Calculated properties

α-cristobalite SiO2(101) with a single-silanol surface concentration of 4.9 × 10¹⁴ cm⁻², reaction O-H* + SnEt4 → O-SnEt3* + C2H6 (first ligand exchange), 1.63 nm² cell by r²SCAN+rVV10 -> E_HOMO − E_vac of the slab after the reaction step with any gaseous product removed -6.25 eV, post-reaction slab LUMO (vs. vacuum, any volatile product removed) -1.03 eV, net change over the step in the simulation cell's out-of-plane dipole (positive outwards, initial surface to final surface, any gas-phase product removed) 0.62 e Å